Computed values

When Mg on B's site next to O on N's site in h-BN (space group P63/mmc) (at the measured lattice, charge +1, spin 1/2, about Cs symmetry, nucleus: O with 2 B at 1.41 Å and 1 Mg at 1.95 Å, part of the defect, 2.78 Å from the atom with the most spin) is calculated with DD-PBE0 on HSE06 geometries, the ¹⁷O isotropic hyperfine coupling constant is 5.53 MHz, the ¹⁷O dipolar hyperfine coupling T (A∥ = a_iso + 2T) is 0.28 MHz, the ¹⁷O quadrupole coupling constant is -5.48 MHz and the site spin magnetisation (Voronoi-cell integration) is 0.000 electrons.
When the surface step Rh(acac)3* → Rh(CH3C(O)CHC(CH2)O)(acac)2* + H* on a slab of Rh(211) carrying 5.6 preadsorbed NH per nm² (1.78 nm² cell, acac: acetylacetonate) is calculated with RPBE//rev-vdW-DF2 (remark: the reactant is unbound in this method, so this means little), the activation energy from the adsorbed reactant is 1.37 eV.
When the gas-phase oxidative addition RhCp(CO) + HF → RhHCpF(CO) is calculated with ωB97X-D3(BJ), the Rh Hirshfeld charge (first reactant) is 0.22 e, the R_F–H (reacting bond in reactant 2) is 0.93 Å, the F–H Mayer bond order in the second reactant (reacting bond) is 0.97 and the fluorine partial charge in reactant 2 (Hirshfeld scheme) is -0.22 e.
When an O atom (bonded to 2 In and 2 Ga; 3.73 Å from the defect) at interstitial H (charge -1; as H on metal; nearest metals Ga at 1.7 Å, Ga at 1.8 Å, Ga at 2.6 Å, Zn at 2.7 Å and In at 3.1 Å) in amorphous oxide with a metal composition of In:Ga:Zn = 1:4:1 is calculated with LAK on r2SCAN geometries (remark: such values missed their lab check; a learned potential made the glass; usually not the lowest form at this charge), the oxygen-17 quadrupolar coupling C_Q is -2.71 MHz.
We ran TASK on r2SCAN geometries on GaAlAs2 (P-4m2) at a substitutional Se doping level of 1.4×10²¹/cm³ (6.25% of As positions) (non-SOC calculation, ordered alloy host at its undoped r2SCAN lattice constants, periodic neutral impurity array) (remark: not checked against measurements; the sampled k-points may miss some valleys) and found that its Fermi energy measured from the bottom of the conduction band in the dopant-free host with as many added electrons and a uniform neutralizing background is 0.587 eV.
When the surface reaction SiH3Cl* → SiH3* + Cl* over CoSi(100) (Co/Si termination) at an iPr-amd coverage of 1.3 per nm² (1.56 nm² cell, iPr-amd: N,N'-diisopropylacetamidinate) is calculated with RPBE//rev-vdW-DF2 (remark: the barrier may be too high, as the path starts above the reactants' lowest state; the clean surface's value is doubtful; the clean surface's cell may differ in width), the coverage-induced shift of the transition-state energy from its clean-surface value, both relative to the gas phase is 0.63 eV.
When the reaction SiH2I2* → SiHI2* + H* on Si-terminated tetragonal WSi2(112) precovered with 8.0 Cl per nm² (1.24 nm² cell) is calculated with harmonic transition-state theory on r2SCAN+rVV10//rev-vdW-DF2 (remark: the same calculation in rev-vdW-DF2 missed its lab check on clean surfaces' barriers; the layer has a lower arrangement that the search missed; the surface itself rearranges; counts from the reactant's rearranged layer; the top may be too high, as its layer is in a higher form than the reactant's; may include a further rebuilding of the surface; no saddle was found on the path), the log10 of the reactive uptake coefficient at 300 °C, excluding site blocking by the layer is -12.7.
We ran r²SCAN on an O atom (bonded to 2 In and 1 Zn; to 3 In and 1 Zn without the defect; 3.68 Å from the defect) at interstitial H (charge +1; as a hydroxyl; nearest metals Zn at 2.5 Å, Zn at 2.5 Å, In at 2.7 Å, In at 2.7 Å and In at 2.8 Å) in amorphous In-Zn-O with In:Zn = 5:1 (remark: not checked against measurements; a learned potential made the glass; without the cell's charged background, about 0.2 eV higher per unit of positive charge; with the core hole its sign may differ) and found that its ΔEB(O 1s, initial state) with respect to the pristine-film O average is -0.05 eV and its initial-state ΔBE(O 1s) vs. the same atom without the defect is -0.03 eV.
We ran ωB97M-V//r2SCAN+rVV10 on the etch reaction SrF2(s) + 2 pyridine(g) → SrF2(py)2(g) (py = pyridine) of crystalline SrF2 (space group Fm-3m) (remark: only r2SCAN+rVV10 has a lab check's verdict) and found that its overall reaction energy per removed atom is 2.79 eV.
We ran rev-vdW-DF2 on an ordered monolayer of the sulfonic acid C4H10O3S (R-SO3H → RSO3* + ½ H2, R = butyl) on bare (111)-oriented silver surface (coverage 3.47 molecules nm⁻², 1 per surface cell) (remark: not checked against measurements) and found that its energy change per molecule on reaction of the gas with the uncoated surface (negative if energy is released) is -1.02 eV, its area-normalized reaction energy with respect to the uncoated substrate and the vapor (negative values favorable) is -3.6 eV/nm² and its surface work function prior to functionalisation is 4.81 eV.
We ran HSE on the complex formed by Bi on a lattice site and interstitial N in Si (minimum-energy configuration at every charge state) and found that its ΔE^f (q = 0, hydrostatic, ΔV/V0 = -1.5%) is 212 meV, its ΔE^f (q = 0, hydrostatic, ΔV/V0 = +1.5%) is -208 meV, its strain-induced change in formation energy of the defect in charge state 0, most favourable orientation, (001) biaxial strain of -2% is 234 meV, its strain-induced change in formation energy of the defect in charge state 0, most favourable orientation, (001) biaxial strain of +2% is -418 meV, its change in defect formation energy at -1% strain under uniaxial stress along [110] for charge state 0, most favorable orientation is 24 meV and its change in defect formation energy at +1% strain under uniaxial stress along [110] for charge state 0, most favorable orientation is -142 meV.
When the band of the antisymmetric N-C stretch of CH3 bonded to N (mixed with the rock of CH3 bonded to N; the 3rd highest in wavenumber of 3 such; one mode per cell) at the reacting site after the step Hf-O-H* + SiH(NMe2)3 → Hf-O-SiH(NMe2)2* + HNMe2 (earlier: HfCl4 binds at O-H and loses Cl as HCl, then H2O replaces the grafted group's Cl with OH, releasing HCl (three times)) on (101) surface of α-cristobalite SiO2 with 4.9 Q³ silanols/nm² (slab model with a cell area of 1.6 nm²) is calculated with r2SCAN+rVV10 (remark: such values missed their lab check in r2SCAN+rVV10; the product may have lower forms), the harmonic frequency is 1066 cm⁻¹ and the harmonic wavenumber after deuteration (H → D) is 833 cm⁻¹.
We ran r2SCAN+rVV10 on a bilayer of SnSSe (S-Sn-Se from the bottom) on GaSe with its upper layer shifted 7/12 of the cell's long diagonal from AbbA AbC stacking (sites lettered from the bottom, anions in capitals, strained to a common lattice, AbbA BcA is at 1/3) (remark: not checked against measurements) and found that its stacking energy relative to AbbA BcA is 14.82 meV per unit cell, its interlayer spacing d (between the facing atomic planes) is 3.244 Å and its electrostatic potential of the top vacuum region relative to the bottom one is 259.2 mV.
When diffusion of the pair of substitutional Mg and a vacancy on Al sites along the Σ5 (310)[001] symmetric tilt grain boundary in L12 Al3Sc is calculated with r²SCAN (remark: not checked against measurements), the defect segregation energy, E_seg, from the Al3Sc bulk to the boundary (negative for attraction) is -1.38 eV.
When the reaction 1/2 O2(g) → O(surface) on 4H-SiC(000-1), with one H on each top C atom, after adsorbing 2.0 O per nm² (0.98 nm² cell) is calculated with RPBE//r2SCAN+rVV10 (remark: r2SCAN+rVV10 missed its lab check on metals; a rebuilt layer, which a real surface needn't reach; on the hexagonally stacked one of this polytype's two terraces), the average reaction energy from zero to this coverage is -1.70 eV and the interval-averaged reaction energy (coverage from 1.0/nm² to the current coverage) is -1.85 eV.
When N on O's site next to Nb on Hf's site in monoclinic HfO2 (space group P21/c) (charge -1, spin 1/2, on the O site with 4 Hf at a mean 2.20 Å, about C1 symmetry, nucleus: Nb with 6 O at 2.05 to 2.26 Å and 1 N at 2.12 Å, part of the defect and with the most spin) is calculated with HSE (remark: transition-metal guests' couplings missed their lab check; the orbital term is left out, and may be large), the dipolar ⁹³Nb hyperfine coupling T (A∥ = A_iso + 2T) is -102 MHz.
When C solute atom in the [001]-tilt Σ5 (310) symmetric grain boundary of bcc Ta (one segregated atom for every 1.04 nm² of boundary) is calculated with GGA-PBEsol (remark: only its sign in r2SCAN was checked against measurements; the cut leaves faces that lie above the crystal's plain ones), the solute-induced change in the work of separation per solute atom in the Rice-Wang model, lowest-energy site on either fracture surface (negative = embrittling) is 0.39 eV.
When gaseous MoH2Cl4 (name: tetrachlorodihydridomolybdenum) is calculated with r2SCAN-D4//ωB97X-D3(BJ) (remark: not checked against measurements; the neutral has a lower form; this method's vertical and adiabatic electronic energies are in an impossible order, so at least one is poor), the adiabatic electron affinity EA_ad (anion undergoes rearrangement) is 3.62 eV.
When the reaction C3H7* → H* + C3H6(g) (β-hydride elimination; the group's β H atom goes to the Ge atom that bore the alkyl) at the two atoms of one dimer (Ge-C3H7 and Ge-H) on otherwise H-passivated Ge(001)-2×1 surface (2.56 nm² simulation cell) is calculated with HSE06-D3(BJ)//r2SCAN+rVV10 (remark: not checked against measurements), the E_act is 3.36 eV and the barrier for the back reaction of the adsorbed products is 2.08 eV.
When CH2C(O)CHCO(ads) → CH2C(CH)O(ads) + CO(ads) on Pt(111) is calculated with optB88-vdW//rev-vdW-DF2 (remark: the same calculation in rev-vdW-DF2 missed its lab check), the activation energy from the adsorbed reactant is 0.88 eV.
When MgZnO2 (Pmc2₁) with Ga replacing 3.12% of the Mg atoms, a dopant density of 6.6×10²⁰ cm⁻³ (non-SOC calculation, ordered alloy host at its undoped r2SCAN lattice constants, periodic neutral impurity array) is calculated with LAK on r2SCAN geometries (remark: not checked against measurements), the free-electron density normalized to the dopant density (n/N_dop) is 1.
We ran HSE on O2 as a molecular interstitial in an amorphous oxide with cation composition Ga:Zn = 1:1 (located by a void, where at net charge 0 it sits as triplet molecular O2, one end forming a 2.33 Å Zn–O bond and the other O free of metal bonds) (remark: a learned potential made the glass; not checked against measurements, and a related check on crystals missed; one site in one model; includes a lasting rearrangement of the glass) and found that its effective Hubbard correlation energy U of the defect is 0.58 eV.
When *(CH3)2NNH2 → *CH3N(CH2)NH2 + *H on (CH3)3CN*-precovered Mo(110), 2.9 (CH3)3CN* nm⁻² (periodic surface cell of 1.75 square nanometres) is calculated with harmonic transition-state theory on rev-vdW-DF2 (remark: this method missed its lab check on clean surfaces' barriers; may be too fast, as any rise to the separated fragments isn't counted), the log10 of the rate constant of the forward reaction in s⁻¹ at 200 °C is 8.8, the log10 of the rate constant of the forward reaction in s⁻¹ at 300 °C is 9.3 and the log10 of the rate constant of the forward reaction in s⁻¹ at 400 °C is 9.6.
When the gas-phase ion-pair formation e⁻ + InCl2(SMe) → InCl2⁻ + SMe⁺ (rearranged) + e⁻ is calculated with B2GP-PLYP-D3(BJ)//ωB97X-D3(BJ) (remark: not checked against measurements), the thermochemical threshold Eth(0 K) is 7.34 eV.
We ran r2SCAN+rVV10 on a 3-atom Au cluster on bare RuAl(110) (unreacted with the surface) (remark: this method missed its lab check; the program warned about an electronic state; the slab's magnetism may be an artefact) and found that its energy difference between heaped or upright and flat-lying structures (former minus latter) is 1.05 eV.
When gaseous SnH3(NHtBu) (name: (tert-butylamido)trihydridotin) is calculated with binary-encounter-Bethe (BEB) theory on Hartree-Fock orbitals with an ωB97M-V threshold (remark: this method missed its lab check), the maximum total electron-impact ionization cross section is 17.8 Å².
When the band of the twist of CH2 bonded to C and Ir (mixed with the bend of CH bonded to two C and Pt; one mode per cell) at the reacting site after the step Pt(MeCp)Me3 → C9H15Pt* + H* (Pt(MeCp)Me3 dissociates at a C-H bond of the ring's methyl) on Ir(111)-(2×2)-O (fcc hollow, 1/4 ML) (slab model with a cell area of 1.0 nm²) is calculated with GGA-PBEsol (remark: such values missed their lab check in r2SCAN+rVV10; the product may have lower forms), the harmonic frequency is 1029 cm⁻¹.
We ran RPBE at r2SCAN's lattice on the complex formed by B incorporated on the Ga sublattice and interstitial F in GaN (charge state -1, C_3v symmetry) and found that its bond length r(B–F) in the defect centre is 1.381 Å.
When an O atom (bonded to 4 Zn; 3.22 Å from the defect) at an O vacancy (charge +2; the missing O was bonded to 5 Zn; nearest metals Zn at 2.3 Å, Zn at 2.3 Å, Zn at 2.4 Å, Zn at 2.6 Å and Zn at 2.7 Å) in amorphous Ga-Zn-O with Ga:Zn = 1:5 is calculated with r²SCAN (remark: such values missed their lab check; a learned potential made the glass; includes a lasting rearrangement of the glass), the oxygen-17 quadrupolar coupling C_Q is 1.18 MHz and the electric field gradient asymmetry parameter is 0.89.
When a free-standing (011) film of 8 cation layers cut from monoclinic (P21/c) Hf0.5Zr0.5O2 (Hf and Zr in alternate planes, with 1 NH3 taken up on each face per 38 Å² cell) is calculated with PBEsol on r2SCAN+rVV10 geometries (remark: not checked against measurements; sensitive to the arrangement of H), the abs(E_vac(top face) − E_vac(bottom face)) is 0.04 eV.
We ran r2SCAN with HSE06 band edges on interstitial Mn in tetragonal BaTiO3 (remark: the perfect host is probably unstable at 0 K; a lower state may be missing; a further charge may be stable) and found that its highest stable defect charge state is 3 e and its lower limit of the stable charge states is 1 e.
We ran rev-vdW-DF2 on a bilayer of α-In2Se3-type Al2Te3 (fourfold side down) on α-In2Se3-type Al2Te3 (fourfold side up) sliding from AcBbA BaAcB to AcBbA CbBaC stacking (sites lettered from the bottom, anions in capitals) (remark: not checked against measurements; sensitive to the choice of valence shells) and found that its interlayer binding energy (in AcBbA CbBaC stacking) is 16.36 meV/Å² and its peak interlayer shear stress (out of AcBbA CbBaC stacking) is 324 MPa.